DFT results

When SnZrSr2O6 [I4/m, no. 87] is calculated with GGA-PBEsol (remark: doubtful: it includes the strain energy of another functional's geometry), the SrSnO3–SrZrO3 mixing energy (I4/mcm endmembers as reference) is -20.95 meV/atom.
We ran GGA-PBEsol on Sn3ZrSr4O12 [P4/m, no. 83] (remark: doubtful: it includes the strain energy of another functional's geometry) and found that its SrSnO3–SrZrO3 mixing energy (I4/mcm endmembers as reference) is -12.12 meV/atom.
When SnZr3Sr4O12 [P4/m, no. 83] is calculated with GGA-PBEsol (remark: doubtful: it includes the strain energy of another functional's geometry), the SrSnO3–SrZrO3 mixing energy (I4/mcm endmembers as reference) is -11.20 meV/atom.